* CoNiPAs (space group Pmm2), at 8 GPa: LDA density of states within about 0.2 eV of the Fermi energy 0.574 states/eV per atom
* LiAu$_6$Cd (space group P4/mmm): PBEsol length of lattice vector a 4.056 Å, lattice constant c 8.104 Å, crystal density 16.21 g/cm^3, mean nearest-neighbor separation 2.828 Å